First-principles data

## tetragonal HgAu2Th2 (P4/mbm, #127)
DFT-r2SCAN results
formation energy per atom: -0.6 eV atom⁻¹

## Mn4FeGa (C2/m)
DFT-r2SCAN results
formation energy per atom: -0.1 eV atom⁻¹

## Tl2HgSnSe4 (I-42m)
DFT-r2SCAN results
formation energy per atom: -0.4 eV atom⁻¹

## hexagonal Al3Zr3C5 (P63/mmc, #194)
DFT-r2SCAN results
formation energy per atom: -0.7 eV atom⁻¹